scalar-relativistic ωB97M-V run on silver–bismuth neutral-atom pair in isolation, energies in the center-of-mass system, classical scattering by the repulsive branch of the lowest state identified (remark: not checked against measurements) finished: momentum transfer cross-section σmt at a collision energy of 100 eV = 5.85 Å², momentum transfer cross-section σmt at a collision energy of 300 eV = 3.87 Å², momentum transfer cross-section σmt at a collision energy of 1000 eV = 2.23 Å², momentum transfer cross-section σmt at a collision energy of 3000 eV = 1.25 Å²